| Formula | Symmetry | System | Method | Remark | Result |
|---|---|---|---|---|---|
| bare Ru(10-10) | - | ordered monolayer of the carboxylic acid C13H26O2 (R-COOH → RCOO* + ½ H2, R = dodecyl), 4.36 molecules per nm², 1 per cell | optB88-vdW on rev-vdW-DF2 geometries | this kind of calculation missed its lab check; such changes were mostly too negative; noisy by about 0.05 eV | ΔWF upon coating -1.37 eV |
| reaction Rh(cod)(Cp)* + H* → Rh(cod)* + CpH* on Rh(100) | - | cod: 1,5-cyclooctadiene | r2SCAN+rVV10//rev-vdW-DF2 | the same calculation in rev-vdW-DF2 missed its lab check; the path may rise further; only an estimate, as no saddle converged | reaction barrier referenced to the separately adsorbed reactants 0.17 eV |
| titanium diboride | P6/mmm, #191 | titanium-site hafnium, Δμi ≤ 0 and vacancy E_f ≥ 0 as the only bounds on the rich limits, no limits from other compounds | PBEsol on r2SCAN geometries | not checked against measurements; may not be converged with the cell's size | defect formation energy of dissolved Hf, Ti-rich chemical potentials, bulk Hf reference 0.50 eV; defect formation energy of dissolved Hf, B-rich chemical potentials, bulk Hf reference -2.88 eV |
| substitutional chlorine impurity (Cl_O) in amorphous In-Ga-Zn-O of composition In:Ga:Zn = 1:3:2 | - | on O site, pre-defect bond distances 1.89 Å to Ga and 1.99/1.99/2.00 Å to Zn | r²SCAN | a learned potential made the glass; not checked against measurements; one site in one model; may include the glass's own relaxation; includes a lasting rearrangement of the glass | Fermi level, counted upwards from the conduction band minimum, at which the ion takes two electrons and parts into a neutral O vacancy and a distant ion (charge +1) 0.57 eV |